Simulation summary

crystal; space group; case; method; remark; result
Si₃N₄ (amorphous, surface NH₂: 4.3 nm⁻², surface NH: 4.3 nm⁻²); -; "etch step (*N)SiF3 + HF(g) → *NH + SiF4(g) (HF breaking the last Si-N back bond, with a neighbouring group of the surface as the proton's relay; once the site has reacted with 2 HF), surface Si with pre-reaction bonds to F of 1.58, 1.58 and 1.58 Å and to N of 1.67 Å, of which the 1.67 Å one breaks, lateral cell area 1.16 nm²"; HSE06-D3(BJ)//r²SCAN+rVV10; "its edge-sharing tetrahedra may be unusually reactive; one patch of a glass that a learned potential made; one site of one small amorphous model; the surface is metastable, as it has a lower form"; "theoretical gap of the thin slab with its surface states (after the step, with any gaseous product gone) 4.23 eV; highest occupied level of the slab (after the step, with any gaseous product gone, relative to vacuum) -5.14 eV; lowest unoccupied level of the slab (after the step, with any gaseous product gone, relative to vacuum) -0.91 eV"
single Pd-for-Ta substitution 0.6 Å deep in the N-terminated ε-TaN(101̄1) slab; -; -; rev-vdW-DF2; "this method missed its lab check on pure metals; reference state: metastable, as a structure with a displaced host atom lies over 1 eV lower"; segregation energy (from the like site 3.7 Å deep, negative if this site is favored) -3.60 eV
aqueous-phase rupture of the Si–Ge linkage in SiH₃-GeH₃, a cluster mimicking SiGe, by OH⁻ in the presence of N(CH₃)₄⁺; -; 3 more waters included explicitly, 1 mol dm⁻³ etchant with its components already associated, proceeds associatively; ωB97M-V/SMD//B3LYP-D4; this method missed its lab check; "electronic energy of the reactant complex relative to the separated reactants -23.1 kJ/mol; electronic energy of the first transition state relative to the separated reactants (Si-O forms) -15.9 kJ/mol; electronic energy of the first intermediate relative to the separated reactants (adduct) -41.7 kJ/mol; electronic energy of the second intermediate relative to the separated reactants (with the bond broken and a new group on the center) -56.6 kJ/mol; electronic energy of the third transition state relative to the separated reactants (H transfer) -32.2 kJ/mol; electronic energy of the product complex relative to the separated reactants -115.6 kJ/mol"
the gas-phase oxidative addition Rh(Me-amd)(CO)2 + SiH2Cl2 → RhH(Me-amd)(SiHCl2)(CO)2; -; Me-amd: N,N'-dimethylacetamidinate; ωB97M-V//ωB97X-D3(BJ); this method missed its lab check on transition metals' reaction enthalpies; "reaction enthalpy at 298 K -43.9 kJ/mol; Gibbs energy of reaction at 100 °C and 1 bar 21.9 kJ/mol; Gibbs energy of reaction at 200 °C and 1 bar 40.2 kJ/mol; Gibbs energy of reaction at 300 °C and 1 bar 58.5 kJ/mol; Gibbs energy of reaction at 400 °C and 1 bar 76.7 kJ/mol"
Si₀.₅Ge₀.₅(100) p(2×2), clean, with buckled (asymmetric) dimers; -; "etch step (*Ge)(*Si)(*SiI)GeI → (*Ge)(*Si)GeI2 + *Si (I moving from its neighbour; once the site has reacted with 1 I2), 1.22 nm² surface cell"; rev-vdW-DF2//r²SCAN+rVV10; "not checked against measurements; one random arrangement of the alloy; other bonds change too; the product isn't quite the equation's"; reaction energy 0.31 eV
cubic BN; -; substitutional Mg on the B site, charge +1, spin 1, about C3v symmetry, nucleus: N with 4 B at 1.55 to 1.57 Å, 2.37 Å from the atom with the most spin, mean of 6 alike; HSE; probably depends on the cell's size; "principal ¹⁴N hyperfine value (smallest in size) -0.08 MHz; principal ¹⁴N hyperfine value (middle in size) 0.09 MHz; principal ¹⁴N hyperfine value (largest in size) 5.44 MHz; core-polarization part of the isotropic ¹⁴N hyperfine coupling -1.84 MHz"
clean Co(0001); -; band of the Mo-Cl stretch of Cl bonded to Mo (one mode per cell) at the reacting site after the step MoO2Cl2 → MoO2Cl* + Cl*, cell area 0.8 nm²; GGA-PBEsol; "such values missed their lab check in r2SCAN+rVV10; the product may have lower forms"; harmonic wavenumber 407 cm-1
amorphous oxide of In and Ga in the atomic ratio 2:1; -; O atom (bonded to 4 In at 2.12 to 2.25 Å), undefected host, quenched structure no. 3; HSE06 on r²SCAN geometries; "such values missed their lab check; a learned potential made the glass; the sign means little, as η is near 1"; quadrupole coupling C_Q of ¹⁷O 2.82 MHz
reaction IrCl* → Ir* + Cl* on Al/Ir-terminated IrAl(110) precovered with 6.8 Al(CH3) per nm²; -; surface cell area 1.02 nm²; RPBE//rev-vdW-DF2; "only an estimate, as no saddle converged; the top lies below the separated reactants or products"; "activation barrier from the adsorbed reactant 1.72 eV; energy of the transition state less that on the clean surface, both relative to the gas -0.41 eV"
amorphous In-Ga-Zn-O (In:Ga:Zn = 2:1:2); -; "O atom (bonded to 3 In; 3.10 Å from the defect) at an O vacancy holding one H (charge +1; as H on metal; the missing O was bonded to 1 In, 1 Ga and 1 Zn; nearest metals Ga at 1.7 Å, In at 2.3 Å, Zn at 2.4 Å, In at 3.3 Å and Zn at 3.3 Å)"; LAK on r²SCAN geometries; "such values missed their lab check; a learned potential made the glass"; quadrupole coupling C_Q of ¹⁷O 3.91 MHz
Si₂Ti; Cmcm; interstitial P (Pᵢ) diffusion, stable site: P on an Si site with the Si kicked out, topmost saddle for [001] hopping, P surrounded by 4 Si and 4 Ti, host Si pushed off-site; r²SCAN; -; "vibrational energy ħω of P in the fixed host (lower of two modes across the path) 39 meV; vibrational energy ħω of P in the fixed host (higher of two modes across the path) 54 meV"
sinoite (N₂OSi₂); -; pair made of substitutional B on the Si site and substitutional F on the O site, defect charge -1, electron spin 1/2, point symmetry ~C1; r²SCAN on HSE06 geometries; this charge is never the stable one; "net spin on all the B atoms 0.02 electrons; net spin on all the F atoms 0.12 electrons; net spin on all the N atoms 0.22 electrons; net spin on all the O atoms 0.04 electrons; net spin on all the Si atoms 0.60 electrons"
decomposition of SiH₄* to SiH₃* + H* on Ni/Si-terminated NiSi(111) preloaded with 1.9 (EtCp)/nm²; -; surface cell area 1.54 nm²; RPBE//rev-vdW-DF2; "the saddle has no imaginary mode on a rigid slab; the clean surface's cell may differ in width; the clean surface's value is doubtful; it binds differently on the clean surface"; energy of the transition state less that on the clean surface, both relative to the gas 0.12 eV
the gas-phase ligand exchange VCl4 + Al(N(CH3)2)3 → V(N(CH3)2)Cl3 + Al(N(CH3)2)2Cl; -; -; PBE0-D3(BJ)//ωB97X-D3(BJ); not checked against measurements; reaction enthalpy at 298 K -99.8 kJ/mol
hydroxylated ZnO(101̄0) surface of wurtzite with 3.0 terminal OH, 3.0 bridging OH and 3.0 H₂O molecules per nm²; -; "Cl atom (in AlCl2; bonded to Al; one of 2 alike) of the adsorbed product of the step O-H* + AlCl3 → O-AlCl2* + HCl, coverage = 0.75/nm2"; r²SCAN ΔSCF on r²SCAN+rVV10 geometries; "not checked against measurements; the product may have lower forms"; "core-level Cl 2p3/2 binding-energy shift (relative to Cl bonded to Al in gaseous AlCl3) -2.80 eV; initial-state part of the Cl 2p3/2 shift (relative to Cl bonded to Al in gaseous AlCl3) -1.53 eV; final-state (screening) part of the Cl 2p3/2 shift (relative to Cl bonded to Al in gaseous AlCl3) -1.27 eV"
Ge₄S₃Se; P1̄; substitutional Bi on the Se site, ordered alloy; r²SCAN+rVV10; this charge state isn't settled; Bader charge of the Bi atom (defect charge +1) 0.20 e
4H-CSi; -; pair made of substitutional Cl on the C site and substitutional P on the C site, 4H polytype, charge -1, spin 1/2, on the hexagonal site of C and the quasi-cubic site of C, about C1 symmetry, nucleus: Cl with 2 Si at 2.13 to 2.38 Å, part of the defect, 2.38 Å from the atom with the most spin; PBEsol on HSE06 geometries; probably depends on the cell's size; "quadrupole coupling eQVzz/h of ³⁵Cl -20.6 MHz; net spin on the atom (in its Voronoi cell) 0.021 electrons"
hydroxylated monoclinic HfO₂ (1̄11) with terminal and bridging OH densities of 2.3 and 2.3 nm⁻² respectively; -; "reaction O-InMe2* + H2O → O-InMe(OH)* + CH4 (co-reactant's ligand exchange; following O-H* + InMe3 → O-InMe2* + CH4; the grafted In is bonded to one O and one OH of the surface), 1.31 nm² supercell"; r²SCAN+rVV10; -; "H-C distance at the transition state (a bond that the reaction forms) 1.36 Å; In-O distance at the transition state (a bond that the reaction forms) 3.13 Å; O-H distance at the transition state (a bond that the reaction breaks) 1.29 Å; In-C distance at the transition state (a bond that the reaction breaks) 2.38 Å; lower bound on the transition state's imaginary frequency 1085 cm-1"
dissociation of adsorbed CH₂OH into CHOH* and H* on Al-terminated Ni₂Al₃(101̄1); -; -; harmonic transition-state theory on rev-vdW-DF2; this method missed its lab check on barriers; "log10 of the forward rate constant in s⁻¹ (200 °C) -2.3; log10 of the forward rate constant in s⁻¹ (300 °C) 0.5; log10 of the forward rate constant in s⁻¹ (400 °C) 2.5; log10 of the backward rate constant in s⁻¹ (300 °C, per site at unit coverages) 3.2"
Cr/Ag(100), single adatom at a close-packed step; -; -; r²SCAN+rVV10; -; energy at the step's foot relative to the terrace -0.397 eV
Rh; Fm3̄m; A-step kink (close-packed edge, square microfacet) on (111) terraces, modeled as a stepped and kinked (659) surface, not reconstructed, inter-kink distance = 9.3 Å, terrace width = 8.8 Å; GGA-PBEsol; -; "lowering of the kink energy by relaxation 57 meV; number of missing neighbours per kink (within 3.20 Å, beyond the straight step's) 1"
amorphous In-Ga-Zn-O (In:Ga:Zn = 5:1:6); -; "Zn atom (neighbours O at 1.90, 1.96, 1.98 and 1.98 Å; nearest metal In at 3.06 Å; 2.43 Å from the defect) at interstitial H (charge +1; as a hydroxyl; nearest metals Zn at 2.4 Å, Zn at 2.4 Å, In at 2.6 Å, Ga at 2.7 Å and In at 2.9 Å)"; r²SCAN; "not checked against measurements; a learned potential made the glass; without the cell's charged background, about 0.2 eV higher per unit of positive charge; with the core hole its sign may differ"; "initial-state Zn 1s binding-energy shift (relative to its element's mean in the defect-free film) 0.34 eV; initial-state Zn 1s binding-energy shift (relative to the same atom without the defect) 0.85 eV"
interstitial F atom beneath the Mo(100) surface; -; areal fluorine concentration 1.3 nm⁻², lowest-energy configuration with the atom in the first 2.15 Å below the surface; rev-vdW-DF2; this method missed its lab check on pure metals; "absorption energy (F taken from gaseous HF minus ½ H2, negative if exothermic) 3.57 eV; energy relative to F on the surface 5.26 eV"
OH-terminated Si(111) (one OH per top-layer Si); -; etch step (*Si)3Si(OH) + H2O(g) → (*Si)2Si(OH)2 + *SiH (H2O breaking the Si-Si back bond), 1.15 nm² surface cell; r²SCAN+rVV10; -; "Si-O distance at the transition state (a bond that the reaction forms) 1.79 Å; Si-H distance at the transition state (a bond that the reaction forms) 1.83 Å; O-H distance at the transition state (a bond that the reaction breaks) 1.15 Å; Si-Si distance at the transition state (a bond that the reaction breaks) 3.27 Å; lower bound on the transition state's imaginary frequency 636 cm-1"